DFT results

Calculations on L10 PdAu in P4/mmm, no. 123 with GGA-PBEsol yield a ħω_p (directional average) of 6.557 eV, a ħω_p,ab of 6.750 eV, a ħω_p,c of 6.154 eV, a product of resistivity and electron mean free path, averaged over directions of 9.134 10⁻¹⁶ Ω m², a ρλ perpendicular to the c-axis of 8.191 10⁻¹⁶ Ω m² and an out-of-plane (c-axis) ρλ product of 11.87 10⁻¹⁶ Ω m².